Compound & Space group & Case & Theory & Remark & Result \\
\hline
indium gallium oxide (amorphous, 3 In per 1 Ga) & - & In atom (neighbours O at 2.03, 2.08, 2.11, 2.12 and 2.31 Å; nearest metal In at 3.19 Å; 2.42 Å from the defect) at an O vacancy (charge +2; the missing O was bonded to 4 In; nearest metals In at 2.4 Å, In at 2.5 Å, In at 2.6 Å, In at 3.1 Å and In at 3.2 Å) & DFT-r2SCAN & not checked against measurements; a learned potential made the glass; includes a lasting rearrangement of the glass; without the cell's charged background, about 0.2 eV higher per unit of positive charge; with the core hole its sign may differ & initial-state In 1s core-level shift (CLS) from the mean In binding energy in the defect-free film -0.06 eV; In 1s BE shift (initial state only, same atom, defective minus pristine) 0.47 eV \\
O vacancy near the interface of HfO2/SiO2 on the Si(001) substrate & - & 2.7 Å into the amorphous SiO2 from interface 2, the first interface of SiO2 with HfO2, at a site bonded to 2 Si & DFT-r2SCAN & one site in one model; one charge is only metastable; not converged with the cell's size; the same calculation in HSE06 missed its lab check & E(+2/0) − EV, with EV of Si -0.27 eV \\
a-SiO2 (4.1 OH/nm²) & - & reaction [C4H9O3P]H* + Hf(NMe2)4 → [C4H9O3P]Hf(NMe2)3* + HNMe2 (Hf(NMe2)4 = tetrakis(dimethylamido)hafnium) at a full inhibitor layer of butylphosphonic acid (bound by BuPO3H2 + OH* → PC4H10O3* + H2O; 3.4 per nm²), less one molecule per cell,, in-plane cell area 1.45 nm², pressure of the gas 10 Pa & transition-state theory on optB88-vdW//r2SCAN+rVV10 & not checked against measurements; an upper limit; one patch of a glass that a learned potential made; the slab has a lower form; with estimated vibrations & log10 of the reactive sticking coefficient at 250 °C 0.0 \\
reaction Ru(dmbd)(CO)3* → Ru(CO)3* + dmbd* on Ru(0001) precovered with 7.5 O per nm² & - & 1.59 nm² cell, dmbd: 2,3-dimethylbutadiene & rev-vdW-DF2 & this method missed its lab check on clean surfaces' barriers; a lower path may have been missed; only an estimate, as no saddle converged & ETS relative to the gas-phase reactant -0.75 eV \\
monoclinic HfO2 & P21/c & Au on Hf's site, net spin 0 μB at charge -3 and 1 μB at charge -4 & DFT-r2SCAN & it has rearranged away from the named sites; one charge is never the lowest (negative U); the host also self-traps holes; such values missed their lab check & emission linewidth at 0 K for hole capture by the -4 charge state 0.48 eV \\
free pair of neutral vanadium and xenon atoms & - & lowest electronic state found, classical scattering, repulsive part of the potential, vs. center-of-mass energy & scalar-relativistic LDA & not checked against measurements & cross section for momentum transfer at an energy of 100 eV 4.77 Å²; cross section for momentum transfer at an energy of 300 eV 2.90 Å²; cross section for momentum transfer at an energy of 1000 eV 1.49 Å²; cross section for momentum transfer at an energy of 3000 eV 0.770 Å² \\
diamond cubic Si & Fd-3m & substitutional B dopant adjacent to a substitutional Pt dopant, charge state 0, Cs symmetry, close to C3v & HSE06 at r2SCAN's lattice & - & average distance between the defect B and its 3 neighbouring Si atoms in a supercell of 64 lattice sites sampled at a single k-point 2.089 Å \\
C-doped InP (F-43m, 6.25% of In sites substituted, 1.2×10²¹ cm⁻³) & - & periodic array of neutral dopants, at the undoped r2SCAN+rVV10 lattice, site symmetry 3m, no spin-orbit coupling & HSE06 on r2SCAN geometries & not checked against measurements; another form is close in energy, and other methods may prefer it & M_tot per dopant 1 μ_B; spin magnetic moment at the C site 0.33 μ_B; local magnetic moment on the neighbors of C 0.03 μ_B \\
Pca2_1 Hf0.5Zr0.5O2:Sn with 6.25% Sn on the cation sublattice and 3.12% uncompensated O vacancies on the O sublattice & - & unstressed, disorder represented by a single Hf15Zr15Sn2O62 quasirandom cell & r2SCAN+rVV10 & - & O effective coordination number 3.3; average bond length of O 2.135 Å \\
amorphous InGaZnO_x (In/Ga/Zn molar ratio 3/1/2) & - & O atom (bonded to 2 In and 2 Zn; 3.20 Å from the defect) at an O vacancy (charge 0; the missing O was bonded to 1 In, 1 Ga and 2 Zn; nearest metals Ga at 1.7 Å, Zn at 1.8 Å, Zn at 1.9 Å, In at 2.6 Å and Ga at 3.3 Å) & HSE06 on r2SCAN geometries & such values missed their lab check; a learned potential made the glass & ¹⁷O C_Q -1.82 MHz \\
free pair of neutral copper and bromine atoms & - & lowest electronic state found, relative to the separated-atom limit & scalar-relativistic r2SCAN & not checked against measurements & interaction energy at a separation of 0.6 Å 897.8 eV; interaction energy at a separation of 0.7 Å 524.2 eV; interaction energy at a separation of 0.8 Å 294.6 eV; interaction energy at a separation of 0.9 Å 168.6 eV; interaction energy at a separation of 1 Å 99.82 eV; interaction energy at a separation of 1.1 Å 60.37 eV \\
clean NiSi(010) slab (Miller indices referred to the Pnma cell with b shortest) & - & C atom (bonded to 2 C and N; one of 2 alike) of intact adsorbed benzotriazole, coverage = 0.89/nm2 & r2SCAN+rVV10 & the thin slab distorts; the surface is metastable, as it has a lower form & C–C bond length 1.39 Å; r(C-N) 1.40 Å; height relative to the topmost heavy atom of the surface before adsorption 2.5 Å \\
gas-phase ion-pair formation e⁻ + As(OMe)2 → As(OMe)⁻ + OCH3⁺ (rearranged) + e⁻ & - & - & r2SCAN-D4//ωB97X-D3(BJ) & not checked against measurements & thermochemical threshold Eth(0 K) 9.46 eV \\
polar orthorhombic (Pca21) Hf0.5Zr0.5O2 with Y on 6.25% of the cation sites and F on 3.12% of the anion sites & - & no applied stress, one quasirandom Hf15Zr15Y2O62F2 supercell, single-domain homogeneous reversal by way of the T phase (P4_2/nmc) & r2SCAN+rVV10 & not checked against measurements & energy barrier to polarisation reversal, ΔEb 60.8 meV per formula unit; energy of the switched state relative to the initial state, with the dopant sites unchanged 12.6 meV per formula unit; ½ΔP on switching, c-axis component 50.1 μC cm⁻² \\
amorphous In-Ga-Zn oxide (In:Ga:Zn = 1:4:1) & - & O atom (bonded to 1 In and 2 Ga at 1.90 to 2.20 Å), defect-free, quenched sample 1 & DFT-r2SCAN & such values missed their lab check; a learned potential made the glass & ¹⁷O C_Q 5.66 MHz; electric-field-gradient (EFG) asymmetry η 0.37 \\
scission of SiH3CH2CHCH2* into SiH2CH2CHCH2* and H* on the (100) face of the δ phase of Ni2Si terminated by Ni (axes b < a < c) & - & - & harmonic transition-state theory on RPBE//rev-vdW-DF2 & it probably has a faster way to split & log10 of the forward rate coefficient in s⁻¹ at 200 °C 12.9; log10 of the forward rate coefficient in s⁻¹ at 300 °C 13.0; log10 of the forward rate coefficient in s⁻¹ at 400 °C 13.0; log₁₀(k_−1/s⁻¹), reverse step, per site with θ = 1 for each reacting adsorbate, T = 300 °C 11.2; log₁₀ of the surface reaction probability per collision from the gas phase at 300 °C 0.0 \\
the aqueous cleavage of the B-O bond of BF2-OSi(OH)3 (a cluster model of borosilicate glass) by F⁻ & - & 3 further explicit waters, etchant at 1 mol/L, associative path & LC-ωPBE-D3(BJ)/SMD//B3LYP-D4 & this method missed its lab check; no saddle was found, so a constrained structure stands in for it; in ωB97M-V/SMD it lies below a neighboring minimum, so is no barrier from that side & relative Gibbs energy of TS1 (B-O formation, 25 °C, separated reactants taken as zero) 16.0 kJ mol⁻¹ \\
the reaction RhCl(CO)* → Rh(CO)* + Cl* on Al/Rh-terminated RhAl(110) & - & - & RPBE//rev-vdW-DF2 & - & activation barrier relative to the adsorbed reactant 0.58 eV \\
a single Cu adatom on Ir(100) & - & - & r2SCAN+rVV10 & - & closest Ir separation at the diffusion saddle point (lowest-barrier hop) 2.40 Å; height h at the TS of the most favorable hop, above the top atom of the clean surface 1.96 Å; Bader charge at the saddle point of the lowest-barrier hop 0.28 e; absolute value of the Hirshfeld-projected spin moment on the adatom, easiest-hop TS 0.00 μ_B \\
aqueous-phase reaction of OH⁻ with SiH2(OH)-SiH(SiH3)2 (Si cluster model) that breaks the Si-Si bond & - & direct reaction in 1 M etchant without forming an adduct, 3 extra explicit solvent waters & PBE0-D3(BJ)/SMD//B3LYP-D4 & this method missed its lab check & largest free energy barrier at 25 °C measured from the reactants or any preceding minimum 72.0 kJ mol⁻¹; log10 k (Eyring, per bond, k in s⁻¹, 25 °C, 1 M etchant) 0.2 \\
the reaction Co(CH2CHCH2)(CO)3(g) + Si2H6(g) → CoSi2(s) + 1/2 C2H4(g) + C2H2(g) + 3 CO(g) + 7/2 H2(g) & - & - & rev-vdW-DF2 & this method missed its lab check, putting depositions too far uphill & electronic reaction energy ΔEr 2.98 eV; free energy of reaction, ΔGr, at 200 °C and a partial pressure of 1 bar for each gas -1.11 eV; free energy of reaction, ΔGr, at 300 °C and a partial pressure of 1 bar for each gas -1.86 eV; free energy of reaction, ΔGr, at 400 °C and a partial pressure of 1 bar for each gas -2.61 eV \\
rutile TiO2 with 2 Ti replaced by Sc and 1 oxygen vacancy in a supercell of 16 formula units & - & lowest-energy configuration found, relaxed to zero stress, space group P1, parent rutile axes with a ≤ b & DFT (LDA) & the same calculation in r2SCAN+rVV10 missed its lab check; the rutile cell can't hold a distortion that may lower it; the cell is polar, so this may be a frozen ferroelectric's response; undoped rutile TiO2 comes out much too soft & soft-mode frequency ωs in the a direction 165 cm⁻¹; soft-mode frequency ωs in the b direction 197 cm⁻¹; soft-mode wavenumber along c 39 cm⁻¹; fraction of the a-axis ionic permittivity due to the soft mode 0.10; ratio of the soft-mode dielectric strength to the ionic permittivity along b 0.16; soft-mode fraction of the ionic dielectric constant along c 0.80 \\
RuO3 adsorbed on the Al-terminated RuAl(100) surface & - & - & optB88-vdW//rev-vdW-DF2 & the same calculation in rev-vdW-DF2 missed its lab check on binding energies & harmonic ΔG_ads at 200 °C, 10 Pa -5.32 eV; harmonic ΔG_ads at 300 °C, 10 Pa -5.02 eV; harmonic ΔG_ads at 400 °C, 10 Pa -4.73 eV \\
gas-phase proton-transfer reaction RhF6 + HI → RhF5I + HF & - & - & transition-state theory with Eckart tunneling on PBE0-D3(BJ)//ωB97X-D3(BJ) & the same calculation in ωB97M-V missed its lab check on rates; in ωB97M-V at 300 °C it's limited by collisions, so only an upper bound; needs a change of spin, so may be far slower; overstated, as the saddle lies below the reactants; a path in another spin may be far faster & log₁₀(k∞/cm³ molecule⁻¹ s⁻¹) at 100 °C for the quartet pathway -9.6; log₁₀(k∞/cm³ molecule⁻¹ s⁻¹) at 200 °C for the quartet pathway -9.6; log₁₀(k∞/cm³ molecule⁻¹ s⁻¹) at 300 °C for the quartet pathway -9.5; log₁₀(k∞/cm³ molecule⁻¹ s⁻¹) at 400 °C for the quartet pathway -9.5 \\